Calculated properties

Calculations on rhombohedral Bi4Te5S in #166 (temperature: 300, bands: hse06, carriers: electrons, doping: 19) with strained cells' stresses (r2SCAN+rVV10) yield a longitudinal modulus, as AMSET was given it of 55 GPa.
Calculations on monoclinic Sr3CuO5 in #10 with r2SCAN+U yield a formation energy of -2.29 eV/atom.
With r2SCAN meta-GGA, we obtain for the (110) surface of L12 Ni3Pt in Pm-3m a surface energy of 2.26 J/m2.
Calculations on orthorhombic InAlO3 in #62 with r2SCAN meta-GGA yield a formation energy of -2.53 eV/atom.